Calculated properties

Q: What does r2SCAN+D4 give for the (33-1) surface of Ge5Te6 [C2/m]?
A: The surface energy γ is 0.33 J/m^2.

Q: What does r2SCAN's bands fitted to HSE06's (with spin-orbit coupling) give for CaIn2O4 [Fd-3m]?
A: The E_g of the adopted band structure in HSE06 with spin-orbit interaction is 3.56 eV.

Q: What does HSE06 hybrid DFT give for monoclinic NaTa3O8 [No. 14]?
A: The computed smallest direct gap is 5.28 eV.

Q: What does r2SCAN+rVV10 give for the (10-14) face of rhombohedral BiInTe2 [No. 166]?
A: The workfunction is 4.04 eV.